compound & symmetry & method & result \\
\hline
Ga6PtLa & P4/mmm, tetragonal & DFT (r2SCAN) & interband contribution to ε_2 at 0.5 eV 67; interband contribution to ε_2 at 0.75 eV 44; interband contribution to ε_2 at 1 eV 35; interband contribution to ε_2 at 1.25 eV 31; interband contribution to ε_2 at 1.5 eV 24; interband contribution to ε_2 at 2 eV 24 \\
GaIn2Ru2 & P4/mbm, tetragonal & DFT (r2SCAN) & interband contribution to ε_2 at 0.5 eV 18; interband contribution to ε_2 at 0.75 eV 17; interband contribution to ε_2 at 1 eV 22; interband contribution to ε_2 at 1.25 eV 16; interband contribution to ε_2 at 1.5 eV 10; interband contribution to ε_2 at 2 eV 14 \\
Sn2TeSe & R-3m, rhombohedral & r2SCAN+rVV10 & interband contribution to ε_2 at 0.5 eV 12; interband contribution to ε_2 at 0.75 eV 18; interband contribution to ε_2 at 1 eV 31; interband contribution to ε_2 at 1.25 eV 39; interband contribution to ε_2 at 1.5 eV 52; interband contribution to ε_2 at 2 eV 53 \\
In12ZnCa3 & P4/mmm, tetragonal & DFT (r2SCAN) & interband contribution to ε_2 at 3 eV 5.9; interband contribution to ε_2 at 5 eV 3.4 \\